Simulation summary

crystal	symmetry	case	method	result
MnOF2	Cc, monoclinic	-	r2SCAN	net moment 0.0 μB/atom
Cs2Hg2O3	Imm2, orthorhombic	-	r2SCAN	energy of formation -0.9 eV/atom
Lu2O2Te	P-3m1, trigonal	-	r2SCAN	bulk modulus 112 GPa
Mn2TaMoO6	R3, rhombohedral	-	HSE06	calculated band gap 2.7 eV
Hf3Fe4Si4	Immm, orthorhombic	-	PBE	bulk modulus 162 GPa
Tl3ZnBr5	Pnma, orthorhombic	non-spin-polarized	r²SCAN+rVV10	volume 32 Å³/atom
La2CuTcO6	P21/c	-	r²SCAN+rVV10	largest atomic moment 1.57 μB; magnetisation 0.00 T; lead of parallel spins over the best other order -120.6 meV per magnetic atom
PbCuO2Br	Cmmm, orthorhombic	-	r²SCANh	calculated band gap 0.8 eV